| crystal | space group | system | method | remark | result |
|---|---|---|---|---|---|
| amorphous HfO₂ with 6.7 OH/nm² | - | methoxo(methyl)bis(methylcyclopentadienyl)hafnium adsorbed on a full inhibitor layer of acetic acid (bound by AcOH + OH* → C2H3O2* + H2O; 6.7 per nm²), 1.19 nm² supercell | r²SCAN+rVV10 | not checked against measurements; one patch of a glass that a learned potential made | adsorption energy for molecular (undissociated) adsorption, negative if favorable -0.88 eV |
| Si(100)-p(2×2) (clean, buckled dimers) | - | C atom (bonded to O and 2 C, and to Si of the surface) of intact adsorbed hexafluoroacetylacetone (enol), at a coverage of 0.85/nm² | r²SCAN ΔSCF on r²SCAN+rVV10 geometries | its lab check passed, but had no case like this | C 1s core-electron binding energy (CEBE) from the adsorbate-free substrate's vacuum level on a scale anchored to one measured line 291.46 eV |
| the reaction cyclo[C(CHCH3)CHCHCHCH]* → cyclo[C(CCH3)CHCHCHCH]* + H* on Si-terminated CoSi2(111) | - | - | RPBE//rev-vdW-DF2 | not checked against measurements | energy change of the surface reaction, each species adsorbed on its own 0.46 eV |
| α-cristobalite SiO₂(101) terminated by 4.9 non-geminal single silanol groups per nm² | - | reaction O-Zr(C5H5)(NMe2)2* + H → O-Zr(C5H5)(NMe2)* + HNMe2 (ligand's removal by a hydrogen atom; following O-H* + ZrCp(NMe2)3 → O-Zr(C5H5)(NMe2)2* + HNMe2; the grafted Zr is bonded to one O of the surface), 1.63 nm² surface cell | ωB97M-V//r²SCAN+rVV10 | not checked against measurements; other bonds change too | reaction energy from separated reactants to separated products -0.91 eV; E(adsorbed products) − E(separated reactants), before desorption -2.16 eV; ΔE_des of the gaseous product 1.25 eV |
| low-density amorphous InGaZnO₄ (5.53 g/cm³) | - | Zn atom (bonded to 4 O; 2.48 Å from the defect) at interstitial H (charge +1; as a hydroxyl; nearest metals Zn at 2.4 Å, Zn at 2.5 Å, Zn at 2.7 Å, In at 3.1 Å and Ga at 3.4 Å) | r²SCAN | such values missed their lab check; a learned potential made the glass; includes a lasting rearrangement of the glass | C_Q (e²qQ/h) of ⁶⁷Zn 17.4 MHz; quadrupolar asymmetry parameter η_Q 0.35 |
| clean tungsten (110) surface | - | reaction MoCl5 → MoCl4* + Cl* at a full inhibitor layer of dichlorodimethylsilane (bound by SiMe2Cl2 → SiC2H6* + 2 Cl*; 2.0 per nm²), lateral cell area 1.48 nm², under 10 Pa of gas | transition-state theory on r²SCAN+rVV10 | not checked against measurements; an unconfirmed saddle; the inhibitors move aside, over an unknown barrier; with estimated vibrations | log10 k_r (reverse reaction, k_r in s⁻¹) at 400 °C 7.1; base-10 logarithm of the reactive sticking coefficient, 400 °C 0.0 |
| O-precovered Ru(0001) (0.25 ML, hcp hollows, 2×2 overlayer) | - | reaction AlMe3 → AlMe2* + Me* (dissociative adsorption), 1.01 nm² surface cell | rev-vdW-DF2//r²SCAN+rVV10 | r2SCAN+rVV10 missed its lab check on barriers; a barrierless path may exist; a higher saddle may lie on the way; the saddle covers only a later part of the step | barrier height with respect to the start of the path -0.01 eV; ΔE‡ measured from the infinitely separated reactants -1.45 eV; barrier for the reverse reaction 0.53 eV; energetic span of the reaction path (largest rise from any state to a later one) 0.00 eV |
| cuprite (Cu₂O) | - | point defect Ruᵢ | r²SCAN with HSE06 band edges | a lower state may be missing; the guest may have taken a host atom's site; a further charge may be stable | maximum stable charge state, q_max 1 e |
| bilayer 3R-MoSe₂ with stacking sequence AbA-BcB from bottom to top | - | stacking listed bottom to top, anions in uppercase, symmetric dual-gate doping, electronic temperature 300 K, fixed atomic positions, step = top minus bottom vacuum potential, both extrapolated to the midplane between the outermost atoms | LDA | the same calculation in r2SCAN+rVV10 missed its lab check | out-of-plane potential step at hole sheet concentration p_s = 3×10¹³ cm⁻² -59.2 mV; out-of-plane potential step at hole sheet concentration p_s = 1×10¹³ cm⁻² -66.1 mV; out-of-plane potential step at hole sheet concentration p_s = 0.3×10¹³ cm⁻² -68.7 mV; electrostatic potential jump in the absence of free carriers -69.9 mV; electrostatic potential step at n_e = 0.3×10¹³ cm⁻² -66.2 mV; electrostatic potential step at n_e = 1×10¹³ cm⁻² -58.3 mV |
| cubic Y₂O₃ | - | point defect V(Y), charge -2, spin 1/2, on the Y site with 6 O at a mean 2.28 Å, about C1 symmetry, nucleus: O with 3 Y at 2.15 to 2.20 Å, 3.2 Å from the atom with the most spin | DD-PBE0 on HSE06 geometries | this charge is never the stable one | Fermi contact hyperfine coupling a_iso of ¹⁷O -3.01 MHz; b(¹⁷O) in A∥ = a + 2b -3.52 MHz; oxygen-17 quadrupole coupling constant (QCC) -1.42 MHz; spin density integrated over the atom's Voronoi cell 0.020 electrons |
| first transition state in the aqueous cleavage of the Si-H bond of SiH2(GeH3)-H (a cluster model of SiGe) by HF2⁻ | - | 3 further explicit waters, etchant at 1 mol/L, associative path; at this point: Si-F forms | ωB97M-V/SMD//B3LYP-D4 | - | bond order (Wiberg) of the Si–H linkage to the departing fragment 0.93; intrinsic atomic orbital partial charge on the central silicon atom 0.59 e; net atomic charge of the leaving H from IAO population analysis -0.16 e; Wiberg bond index of the forming Si–F bond 0.18 |
| amorphous 1:3:2 indium-gallium-zinc oxide | - | H atom (neighbours Ga at 1.55 Å (which has 3 O), Ga at 2.00 Å (4 O); nearest O at 2.24 and 2.72 Å) at an O vacancy holding one H (charge 0; as H on metal; the missing O was bonded to 3 Ga; nearest metals Ga at 1.9 Å, Ga at 1.9 Å, Ga at 2.5 Å, Ga at 3.3 Å and Ga at 3.3 Å) | HSE06 on r²SCAN geometries | not checked against measurements; a learned potential made the glass; this form is never the stable one in HSE06 | ¹H isotropic hyperfine coupling constant 4.5 MHz; principal ¹H hyperfine coupling constant of least magnitude 2.9 MHz; principal ¹H hyperfine coupling constant of intermediate magnitude 3.7 MHz; strongest principal hyperfine coupling to the hydrogen-1 nucleus 6.8 MHz |
| gas-phase dissociation ZnCl2(PMe3)⁺ (in loosely held pieces) → ZnCl(PMe3) + Cl⁺ | - | - | ωB97M-V//ωB97X-D3(BJ) | not checked against measurements | dissociation energy (T = 0 K) 9.16 eV |
| Bi-doped monoclinic Hf₀.₅Zr₀.₅O₂ (P21/c) with Bi on 12.5% of cation sites and charge-compensating vacancies on 3.12% of O sites | - | cell and ions relaxed to zero stress, single Hf₁₄Zr₁₄Bi₄O₆₂ SQS cell | HSE06 | not checked against measurements | pseudocubic short-axis length 5.189 angstrom; intermediate edge length of the pseudocubic cell 5.226 angstrom; longest pseudocubic lattice constant 5.412 angstrom |
| otherwise clean Ge(001)-2×1 | - | reaction SiH2* → Si* + H2(g) (elimination from an adsorbed fragment; the group's H leaves with one of its own H atoms) bridging neighbouring atoms of two dimers in one row (Ge and Ge), 2.56 nm² cell | rev-vdW-DF2//r²SCAN+rVV10 | not checked against measurements | energy change of reaction, final state = separated products 0.94 eV; energy change of reaction up to the adsorbed products 0.88 eV; ΔE_des of the gaseous product 0.06 eV |
| isolated Re⁰–Bi⁰ atom pair | - | lowest of the calculated electronic states | scalar-relativistic r²SCAN | - | energy difference ΔE between the second-lowest and lowest electronic configurations found at a separation of 2.2 Å 0.20 eV; energy difference ΔE between the second-lowest and lowest electronic configurations found at a separation of 2.4 Å 0.01 eV |
| amorphous Al₂O₃ with 7.2 OH groups/nm² | - | surface O atom (bonded to H and 2 Al; donating an H bond to O; 2.5 Å below the adsorbate-free surface's top heavy atom) beside intact adsorbed SiF2, at a coverage of 0.90/nm² | r²SCAN+rVV10 | one small patch, and a learned potential made the glass; the surface is metastable, as it has a lower form; a bond of the surface opens | bonded O–H distance 1.01 angstrom; smallest bonded O–Al distance 1.79 angstrom; longest O–Al bond length 1.80 angstrom; H-to-acceptor separation in the H bond donated to oxygen 1.65 angstrom |
| the reaction MoOBr4* → MoBr4* + O* on Mo/N-terminated β-Mo2N(001) | - | - | rev-vdW-DF2 | this method missed its lab check; the path may rise further; a much lower path may exist; only an estimate, as no saddle converged; further bonds break past the saddle | E_TS − E_IS, with the adsorbed reactant as initial state 1.55 eV; apparent activation barrier, referenced to the gas-phase reactant -4.91 eV |
| amorphous 3:1:1 indium-gallium-zinc oxide | - | O atom (bonded to 1 In and 3 Zn; 3.84 Å from the defect) at interstitial H (charge -1; as a hydroxyl; nearest metals Zn at 2.3 Å, Zn at 2.4 Å, Ga at 2.5 Å, Ga at 2.6 Å and In at 2.6 Å) | r²SCAN | such values missed their lab check; a learned potential made the glass; it may ionize in a larger cell; metals trap two of the electrons, and in HSE06 such forms are almost never as stable as charge +1 | ¹⁷O quadrupole coupling constant (C_Q) 3.25 MHz; quadrupolar asymmetry parameter η_Q 0.20 |
| an isolated pair of neutral F and Cd atoms | - | lowest electronic state found, positive if the Cd end is positive | scalar-relativistic r²SCAN | - | electric dipole moment μ(r = 0.5 Å) -0.81 D; electric dipole moment μ(r = 0.6 Å) -1.16 D; electric dipole moment μ(r = 0.7 Å) -1.66 D; electric dipole moment μ(r = 0.8 Å) -1.89 D; electric dipole moment μ(r = 0.9 Å) -1.81 D; electric dipole moment μ(r = 1 Å) -1.48 D |
| SiCl(OSiH₃)⁺ formation from gas-phase SiCl₂(OSiH₃) (e⁻ + SiCl₂(OSiH₃) → SiCl(OSiH₃)⁺ + Cl + 2e⁻) | - | - | CCSD(T)//ωB97X-D3(BJ) | not checked against measurements | thermochemical threshold E_th(0 K) 11.83 eV |
| interstitial O in a stack of amorphous Ta₂O₅ sandwiched between TiN(001) electrodes | - | interface #2, 1.9 Å from the electrode's outermost atomic layer, 8.6×10¹³/cm² | LAK | one site in one model; not checked against measurements | ΔE_f at the gate-electrode Fermi level, O₂ molecules as reference -2.89 eV |
| single K atom on freestanding pristine monolayer NbS₂ in the 1H phase | - | - | rev-vdW-DF2 | not checked against measurements | E_b for penetration through the sheet, from the landing site 7.51 eV |
| Hf₂Si₂O₅N₂ with an amorphous structure | - | reaction Hf-N + H2O → Hf-OH + H-N of one molecule with one Hf-N bond, attack on Hf bonded to 3 O and 2 N at one representative 2.12 Å bond, leaving N bonded to 1 Si and 2 Hf, its other bonds at 99° and 135° to the attacked one | rev-vdW-DF2 on r²SCAN+rVV10 geometries | the same calculation in r2SCAN+rVV10 missed its lab check on reaction energies; a learned potential made the glass; other bonds change too; the search is unsure in glasses with a metal; the attacked bond doesn't fully break | reaction energy relative to the gas-phase molecule and the pristine glass (negative = exothermic) 0.37 eV |
| aqueous oxidation of the Si-Si bond of SiH(GeH3)(SiH3)-SiH3 (a cluster model of SiGe) by peracetic acid | - | single-step oxidation in 1 M etchant, 3 extra water molecules treated explicitly | ωB97M-V/SMD//B3LYP-D4 | this method missed its lab check; the change with temperature is unreliable | Gibbs free energy of activation ΔG‡ at 80 °C for the greatest climb from the reactants or any previously reached minimum 125.4 kJ mol⁻¹; log10 k (Eyring, per bond, k in s⁻¹, 80 °C, 1 M etchant) -5.7 |
| the second intermediate in the aqueous cleavage of the Hf-O bond of Hf(OH)3-OAl(OH)2(H2O) (a cluster model of doped or mixed HfO2) by H3PO4 | - | 3 further explicit waters, etchant at 1 mol/L, a path on which the metal first binds the new group; at this point: with the bond whole and a new group other than water on the metal | ωB97M-V/SMD//B3LYP-D4 | - | bond order (Wiberg) of the Hf–O linkage to the departing fragment 0.49; intrinsic atomic orbital partial charge on the central hafnium atom 1.75 e; net atomic charge of the leaving O from IAO population analysis -0.83 e |
| N solute at the Σ9(221)[11̄0] STGB in fcc Rh | - | A = 0.87 nm² per solute | r²SCAN | only its sign was checked against measurements; the host has moments that may be an artifact | Rice-Wang strengthening energy per solute atom (positive = strengthening, negative = embrittling), solute in its most stable site on either fracture surface -1.04 eV; segregation-induced change in ideal work of fracture per unit area, solute at its most stable site on either fracture surface -0.19 J m-2 |
| Pt | Fm3̄m | Li_Pt at the (111) intrinsic stacking fault | r²SCAN | not checked against measurements | E_seg at the site nearest the fault plane, negative for binding 0.054 eV; segregation energy at the lowest-energy site near the fault (negative = bound) -0.046 eV |
| TiN(111), with a full layer of O in the places of the next N, and H on one O in three | - | reaction O-H* + MoO2Br2 → O-MoOBr2(OH)*, 0.93 nm² cell | r²SCAN+rVV10 | - | length of the new H-O bond in the product 0.99 angstrom; length of the new Mo-O bond in the product 2.50 angstrom |
| Co interstitial in a-Si₃N₄ | - | q = 0 e, averaged over the simulation cells | r²SCAN+rVV10 on r²SCAN geometries | not checked against measurements; a learned potential made the glass; charge or spin leaves the guest in some cells; the guest binds to a flaw of the glass in some cells; an electronic state is unsure; a lower path may be missing | E_m (10 Å, from lowest-energy site) 2.68 eV |
| loss of one H atom from adsorbed CHCHCHCHCH to the Mo(110) surface, leaving CHCHCCHCH* and H* | - | - | harmonic transition-state theory on rev-vdW-DF2 | this method missed its lab check on barriers | 200 °C forward rate constant, log10(k/s⁻¹) 10.5; 300 °C forward rate constant, log10(k/s⁻¹) 11.0; 400 °C forward rate constant, log10(k/s⁻¹) 11.4; log10 k_b (s⁻¹ per site, unit coverages) at 300 °C 5.6 |
| amorphous 1:3:6 indium-gallium-zinc oxide | - | Ga atom (bonded to 4 O; 2.95 Å from the defect) at interstitial H (charge +1; as a hydroxyl; nearest metals Zn at 2.5 Å, Zn at 2.5 Å, In at 2.7 Å, Ga at 2.9 Å and Zn at 3.0 Å) | r²SCAN | not checked against measurements; a learned potential made the glass; the structure isn't a minimum in HSE06; without the cell's charged background, about 0.2 eV higher per unit of positive charge; with the core hole its sign may differ | initial-state Ga 1s core-level shift (CLS) from the mean Ga binding energy in the defect-free film -0.21 eV; initial-state Ga 1s core-level binding energy shift relative to the same atom in the defect-free structure 0.10 eV |